First-principles data

We ran transition-state theory on r²SCAN-D4//PBE0-D3(BJ) on the gas-phase reaction Nb(NtBu)(OiPr)3 → Nb(NtBu)H(OiPr)2 + Me2CO (remark: not checked against measurements; the saddle lies below the separated products) and found that its log10 of the high-pressure rate constant in s⁻¹ (200 °C) is -6.5, its log10 of the high-pressure rate constant in s⁻¹ (300 °C) is -2.9 and its log10 of the high-pressure rate constant in s⁻¹ (400 °C) is -0.4.

We ran ωB97X-D3(BJ) on gaseous BCl2(NEt2)⁻ (doublet, anion of: dichloro(diethylamino)borane) (remark: the ion is at best metastable) and found that its Hirshfeld charge on the B atom is -0.10 e, its least positive Hirshfeld charge on one Cl atom is -0.29 e, its most positive Hirshfeld charge on one Cl atom is -0.27 e, its Hirshfeld charge on the diethylamido ligand is -0.34 e, its Hirshfeld spin population on the B atom is 0.60 and its lowest Hirshfeld spin population on one Cl atom is 0.10.

We ran optB88-vdW//rev-vdW-DF2 on the reaction Ru(cyclo[CCHCHCHCH])(Cp)* → Ru(Cp)* + cyclo[CCHCHCHCH]* on Ru(10-11) (remark: this method puts whole depositions too far uphill) and found that its reaction energy (each species adsorbed separately) is -0.01 eV.

We ran LAK on r²SCAN geometries on an O atom (neighbours Zn at 1.87 Å (which has 4 O), Zn at 1.93 Å (4 O), In at 2.09 Å (6 O); 2.57 Å from the defect) at interstitial H (charge 0; as H on metal; nearest metals Zn at 1.7 Å, Zn at 1.9 Å, In at 2.7 Å, Ga at 2.9 Å and Ga at 3.1 Å) in amorphous InGaZnO4 (cooled at 270 K/ps) (remark: a learned potential made the glass; the structure isn't a minimum in HSE06; this form is never the stable one in HSE06) and found that its isotropic ¹⁷O hyperfine coupling is -23.2 MHz, its principal ¹⁷O hyperfine value (smallest in size) is -3.9 MHz, its principal ¹⁷O hyperfine value (middle in size) is -4.3 MHz and its principal ¹⁷O hyperfine value (largest in size) is -61.3 MHz.

We ran RPBE//rev-vdW-DF2 on SiClCH₂CHCH₂(ads) → CH₂CHCH₂(ads) + SiCl(ads) on mixed-terminated (Ni/Si) NiSi(111) (remark: the surface itself rearranges) and found that its activation barrier from the adsorbed reactant is 0.95 eV.

When amorphous indium gallium zinc oxide (In:Ga:Zn = 4:1:1 in atomic ratio) with interstitial oxygen (peroxide configuration when the defect charge is 0, one O coordinated by Zn (2.04 Å) and two In (2.20, 2.46 Å), the other by two In (2.10, 2.35 Å), Fermi energy at the conduction band edge, relative to ½O$_{2}$) is calculated with r²SCAN (remark: a learned potential made the glass; not checked against measurements, and a related check on crystals missed; a single hole may be bound too weakly; one site in one model), the formation energy (charge -1) is 0.52 eV.

When magnesium-doped wurtzite ZnO (66.7% of cation sites) ((0001) film, -2% biaxial strain, one Mg$_{32}$Zn$_{16}$O$_{48}$ SQS, single-domain) is calculated with r²SCAN (remark: not checked against measurements), the piezoelectric constant e33 is 1.24 C/m², the piezoelectric constant e31 is -0.70 C/m², the piezoelectric constant e15 is -0.53 C/m² and the piezoelectric constant e31,f of a clamped film is -1.29 C/m².

When gaseous Fe(allyl) (name: (allyl)iron) is calculated with B2GP-PLYP-D3(BJ)//ωB97X-D3(BJ) (remark: a ground state's spin is unsure), the electronic energy of the quartet relative to the sextet is 0.61 eV.

We ran r²SCAN-D4//ωB97X-D3(BJ) on the gas-phase dissociative ionization e⁻ + SiMe2(NMe2)2 → SiMe(NMe2)2 + CH3⁺ + 2 e⁻ (remark: not checked against measurements) and found that its thermochemical threshold energy at 0 K is 13.73 eV.

We ran HSE06 on O vacancy near the amorphous Al$_{2}$O$_{3}$/amorphous InGaZnO$_{4}$ interface (distance from interface 1 into the amorphous Al$_{2}$O$_{3}$: 0.6 Å) (remark: one site in one model; shallow levels aren't counted; a lower structure may be missing) and found that its stable charge across the gap of amorphous InGaZnO4 is 2 e.

We ran LAK with a full core hole on r²SCAN geometries on an O atom (neighbours Zn at 2.03 Å (which has 4 O), Zn at 2.11 Å (4 O), In at 2.11 Å (6 O), In at 2.32 Å (6 O)) in amorphous indium gallium zinc oxide with an atomic ratio of In:Ga:Zn = 1:1:2 (quenched structure 4, no defects, broadening of 1 eV, energy axis shifted so the ZnO peak matches experiment) (remark: not checked against measurements; a learned potential made the glass) and found that its peak cross-section of the O K-edge absorption (1st of 4 peaks) is 1.05 Mb, its peak cross-section of the O K-edge absorption (2nd of 4 peaks) is 0.90 Mb, its peak cross-section of the O K-edge absorption (3rd of 4 peaks) is 0.58 Mb and its peak cross-section of the O K-edge absorption (4th of 4 peaks) is 0.34 Mb.

We ran r²SCAN on Al vacancy in Al3Sc in Pm-3m (remark: this method missed its lab check on diffusion in compounds) and found that its effective formation energy (stoichiometric crystal at 300 °C) is 1.27 eV.

When the reaction cyclo[CCCH(O)CHCHCH]* → cyclo[CCCCH(O)CHCH]* + H* on Mo(321) is calculated with rev-vdW-DF2 (remark: not checked against measurements), the reaction energy (each species adsorbed separately) is 0.00 eV.

When HfO$_{2}$:Al (Pca2₁, 6.25% cation-site substitution, 1.56% of O sites vacant for charge balance) (Hf$_{30}$Al$_{2}$O$_{63}$ SQS supercell, one configuration, matched to the polar phase's (111) plane at -2% biaxial strain, own lowest-energy orientation) is calculated with r²SCAN+rVV10 (remark: the best-oriented polar phase is strongly distorted), the volume per cation site is 32.57 Å³ and the mean in-plane stress (positive if tensile) is -4.7 GPa.

When randomly placed Al atoms on Ni sites in NiAl in Pm-3m (6.1 per 100 lattice sites, or 12% of the Ni sites) is calculated with LDA on PBEsol geometries, the density of states at the Fermi level is 0.32 states/(eV atom).

When silicon–hydrogen bond cleavage in Si(OH)$_{3}$-H by HF under aqueous conditions (3 additional explicit water molecules, 1 M etchant, associative mechanism) is calculated with r²SCAN-D4/SMD//B3LYP-D4 (remark: this method missed its lab check), the Gibbs energy barrier at 25 °C (largest rise from the reactants or any minimum reached first) is 50.8 kJ/mol and the log10 of the Eyring rate per bond in s⁻¹ (25 °C, 1 mol/L of etchant) is 3.9.

We ran ωB97M-V//ωB97X-D3(BJ) on the gas-phase dissociative ionization e⁻ + GaMe2(vinyl) → GaMe2⁺ + C2H3 + 2 e⁻ (remark: not checked against measurements) and found that its thermochemical threshold energy at 0 K is 9.50 eV.

When the reaction O-H* + MoCl5 → O-MoCl4* + HCl at a full inhibitor layer of pyrrole (bound by pyrrole + OH* → C4H4N* + H2O; 2.7 per nm²), less one molecule per cell, on amorphous Al$_{2}$O$_{3}$ film surface with an areal OH density of 7.2/nm² (supercell area of 1.11 nm²) is calculated with r²SCAN+rVV10 (remark: not checked against measurements; an unconfirmed saddle; one patch of a glass that a learned potential made; the slab has a lower form), the transition-state energy (relative to the separated reactants) is -0.92 eV, the activation barrier (from the adsorbed state) is 0.87 eV and the shift of the transition-state energy by the inhibitor (inhibited less uninhibited surface, each at its best site) is 0.39 eV.

We ran r²SCAN on an O atom (bonded to 2 In and 1 Ga at 1.87 to 2.23 Å) in amorphous indium gallium zinc oxide with an atomic ratio of In:Ga:Zn = 5:1:3 (sample 1, generated by quenching, no defect introduced) (remark: such values missed their lab check; a learned potential made the glass) and found that its quadrupole coupling C_Q of ¹⁷O is 3.67 MHz and its field-gradient asymmetry η is 0.69.

We ran rev-vdW-DF2 on the reaction Ru(CH3C(O)CC(CH3)O)(acac)* → Ru(acac)* + CH3C(O)CC(CH3)O* on Al-terminated RuAl(100) (acac: acetylacetonate) (remark: this method missed its lab check; the barrier may be far too high, as the path may not begin at the reactant's lowest pose) and found that its activation barrier from the adsorbed reactant is 2.57 eV.

We ran LC-ωPBE-D3(BJ)/SMD//B3LYP-D4 on aqueous-phase acidic hydrolysis of the silicon–nitrogen bond by H$_{3}$O⁺ in silicon nitride modeled as the Si(NH$_{2}$)$_{2}$(OH)-N(SiH$_{3}$)$_{2}$ cluster (3 extra explicit H2O, [etchant] = 1 M, associative alternative to the lowest pathway found) (remark: this method missed its lab check; ωB97M-V's Si-N barriers are far below those from measured etch rates) and found that its Gibbs energy barrier at 25 °C (largest rise from the reactants or any minimum reached first) is 79.7 kJ/mol.

We ran ωB97X-D3(BJ) on gaseous HfCl2(OiPr) (name: dichloro(isopropoxo)hafnium) and found that its zero-point energy is 2.739 eV.

We ran r²SCAN on an In atom (bonded to 5 O; 3.49 Å from the defect) at an O vacancy holding one H (charge -1; as H on metal; the missing O was bonded to 3 In; nearest metals In at 2.1 Å, In at 2.1 Å, In at 2.3 Å, In at 3.5 Å and Zn at 3.5 Å) in a-InZnO (In:Zn = 1:5) (remark: such values missed their lab check, which had only other elements; a learned potential made the glass; it may ionize in a larger cell; metals trap two of the electrons, and in HSE06 such forms are almost never as stable as charge +1) and found that its quadrupole coupling C_Q of ¹¹⁵In is 308 MHz and its field-gradient asymmetry η is 0.28.

When an iron interstitial ($\mathrm{Fe_{i}}$) in beta-Si$_{3}$N$_{4}$ in P6$_{3}$/m (net magnetization 4 μB (q = +2), 3 μB (q = +1)) is calculated with HSE06, the transition level above valence band (+2/+1) is 1.45 eV and the transition level below conduction band (+2/+1) is 4.32 eV.

We ran PBEsol (partly with r²SCAN force constants) + T-matrix and Boltzmann transport on Rh on Si's site in 4H-SiC in P63mc (4H polytype, hexagonal (h) Si site, charge +1, no free-carrier scattering, averaged over directions) (remark: the same calculation in r2SCAN missed its lab check on dopants that give free carriers; the defect's scattering is probably a little low; from a small supercell, whose images affect the defect strongly) and found that its threshold defect concentration (lowering the lattice thermal conductivity at 300 K by 10%) is 1.1e+18 cm⁻³ and its threshold defect concentration (lowering the lattice thermal conductivity at 300 K by 50%) is 4.5e+19 cm⁻³.

We ran harmonic transition-state theory on optB88-vdW//rev-vdW-DF2 on the H$_{2}$* + Cl* → HCl* + H* step on the Si-terminated (112) facet of tetragonal MoSi$_{2}$ (remark: the same calculation in rev-vdW-DF2 missed its lab check on barriers) and found that its log10 of the forward rate constant in s⁻¹ (200 °C, per site at unit coverages) is -2.9, its log10 of the forward rate constant in s⁻¹ (300 °C, per site at unit coverages) is -0.8, its log10 of the forward rate constant in s⁻¹ (400 °C, per site at unit coverages) is 0.7 and its log10 of the backward rate constant in s⁻¹ (300 °C, per site at unit coverages) is 8.4.

We ran PBEsol on HSE06 geometries on substitutional thallium (TlSi) in Si-I (charge 0, spin 1/2, about C3v symmetry, nucleus: Si with 3 Si at 2.32 to 2.35 Å and 1 Tl at 2.53 Å, 4.14 Å from the atom with the most spin, mean of 3 alike) (remark: probably depends on the cell's size; the isotropic part lacks core polarization) and found that its isotropic ²⁹Si hyperfine coupling a is 0.23 MHz and its axial ²⁹Si hyperfine coupling b (A∥ = a + 2b) is -2.63 MHz.

When wurtzite AlN with Sc on 25% of the cation sites ((0001) film at +2% biaxial strain, one quasi-random Al36Sc12N48 cell, single domain) is calculated with LDA (remark: not checked against measurements), the piezoelectric constant d33,f of a clamped film (along its normal) is 18.39 pm/V.

We ran scalar-relativistic r²SCAN on a free pair of neutral rhodium and xenon atoms (lowest electronic state found, unrestricted calculation) and found that its expectation value of S² (0.8 Å apart) is 0.76, its expectation value of S² (0.9 Å apart) is 0.75, its expectation value of S² (1 Å apart) is 0.75, its expectation value of S² (1.1 Å apart) is 0.75, its expectation value of S² (1.2 Å apart) is 0.75 and its expectation value of S² (1.3 Å apart) is 0.75.

When the aqueous cleavage of the Si-N bond of SiF3-NHSiH3 (a cluster model of silicon nitride) by NH2OH (by its O) (3 further explicit waters, etchant at 1 mol/L, associative path) is calculated with ωB97M-V/SMD//B3LYP-D4 (remark: this method missed its lab check; another path, with a much lower barrier, may be taken instead; ωB97M-V's Si-N barriers are far below those from measured etch rates), the Gibbs energy barrier at 25 °C (largest rise from the reactants or any minimum reached first) is 34.3 kJ/mol and the log10 of the Eyring rate per bond in s⁻¹ (25 °C, 1 mol/L of etchant) is 6.8.

We ran transition-state theory on rev-vdW-DF2//r²SCAN+rVV10 on the reaction Mo(PhEt)2 → Mo(PhEt)* + PhEt* (Mo(PhEt)2 = bis(ethylbenzene)molybdenum) at a full inhibitor layer of acetylacetone (enol) (bound by Hacac → C5H7O2* + ½ H2; 3.4 per nm²), less one molecule per cell, on pristine TiN(100) (10 Pa gas pressure, 1.78 nm² cell) (remark: not checked against measurements; from a constrained structure, not a true saddle; its electronic state is in doubt; with estimated vibrations) and found that its log10 of the rate constant of the reaction from the adsorbed state in s⁻¹ (250 °C) is -41.2.

When O vacancy near the amorphous ZrO$_{2}$/amorphous SiO$_{2}$ interface (2.0 Å into the amorphous ZrO2 from interface 1, total charge +1, reaction: H in the O vacancy → the vacancy + H on a nearby anion) is calculated with HISS + transition-state theory with a kT/h prefactor (remark: one path at one site in one model; not checked against measurements), the log10 of the zero-point-corrected forward rate per second (at 125 °C) is -24.4 and the log10 of the zero-point-corrected forward rate per second (at 400 °C) is -8.9.